Computed values

compound	symmetry	functional	elongation of the crystal's equilibrium form	ECS flatness	Wulff area fraction of the main facet family [%]	⟨γ⟩_Wulff [J/m²]	E_form (5 nm NP) [eV per atom]	Wadell sphericity of the Wulff polyhedron
rhombohedral LiZr2(AsO4)3	R-3c	r2SCAN+rVV10	1	1.178	79	0.81	-2.172	0.86